Task: estimate the DFT (r2SCAN) result for BaAuZn2Ga (Imm2).
Answer: principal EFG component Vzz at the Ba site -2.37 ×10²¹ V/m², asymmetry parameter of the electric field gradient at Ba 0.56, absolute value of the nuclear quadrupole coupling constant of barium 13.5 MHz, highest Ba NQR frequency 7.12 MHz, principal EFG component Vzz at the Ga site -2.54 ×10²¹ V/m² and asymmetry parameter of the electric field gradient at Ga 0.04

Task: estimate the DFT (r2SCAN) result for Tl3Sr2PaO6 (C2/m).
Answer: principal EFG component Vzz at the Sr site 7.37 ×10²¹ V/m², asymmetry parameter of the electric field gradient at Sr 0.42, absolute value of the nuclear quadrupole coupling constant of strontium 54.4 MHz, highest Sr NQR frequency 8.93 MHz, principal EFG component Vzz at the Pa site 28.9 ×10²¹ V/m² and asymmetry parameter of the electric field gradient at Pa 0.47

Q: What does r2SCAN+rVV10 give for SrFeB (P4/nmm)?
A: The principal EFG component Vzz at the B site is 1.31 ×10²¹ V/m², the asymmetry parameter of the electric field gradient at B is 0.00, the absolute value of the nuclear quadrupole coupling constant of boron is 1.29 MHz and the highest B NQR frequency is 0.644 MHz.

Q: What does DFT (r2SCAN) give for YFe2SiC (Cmcm)?
A: The principal EFG component Vzz at the Y site is 4.70 ×10²¹ V/m², the asymmetry parameter of the electric field gradient at Y is 0.31, the principal EFG component Vzz at the Fe site is 3.36 ×10²¹ V/m², the asymmetry parameter of the electric field gradient at Fe is 0.94, the principal EFG component Vzz at the Si site is 2.07 ×10²¹ V/m² and the asymmetry parameter of the electric field gradient at Si is 0.59.